Simulation summary

At the rev-vdW-DF2 level, CpH on W(110) shows a change in zero-point vibrational energy (ZPVE) upon adsorption of -0.03 eV, a net Bader charge of the adsorbate of -1.02 e, a work function change upon adsorption at one adsorbate per 1.14 nm² of -0.73 eV and a largest harmonic frequency of the adsorbed species of 3051 cm⁻¹.